First-principles data

InB2N3 [R-3c], sheet, 2 layers; HSE06@PBE; ionization energy 6.26 eV
cubic YIn3N4 [Pm-3m], substitutional Se impurity at the N site (Se(N)) (next to 4 In and 2 Y), substituted fraction x = 1/16; revPBE (remark: doubtful: the average over energy may be far from the value at the Fermi level itself, and can even change the other way); density of states within about 0.4 eV of the Fermi level 0.051 states/eV per atom